DFT results

Pt<sub>3</sub>Sn [P6<sub>3</sub>/mmc] by r2SCAN → states at Fermi level with spin-orbit coupling 0.41 per eV per atom
BaIr<sub>2</sub>GaGe [I4mm] by r2SCAN → states at Fermi level with spin-orbit coupling 0.36 per eV per atom
V4MoSb4 [I4/m] by r2SCAN → states at Fermi level with spin-orbit coupling 0.87 per eV per atom
NbTeSe4 [C2/c] by r²SCAN+rVV10 → states at Fermi level with spin-orbit coupling 0.37 per eV per atom
HfTi6Sn4 [R-3m] by r2SCAN → states at Fermi level with spin-orbit coupling 0.60 per eV per atom
Pd<sub>6</sub>Pt<sub>5</sub>Cu [Cmmm] by r2SCAN → states at Fermi level with spin-orbit coupling 1.48 per eV per atom
Sc<sub>3</sub>Pd<sub>12</sub>Sb [P4/mmm] by r2SCAN → states at Fermi level with spin-orbit coupling 0.37 per eV per atom
La6AuSe5 [C2/m] by r²SCAN+rVV10 → states at Fermi level with spin-orbit coupling 0.50 per eV per atom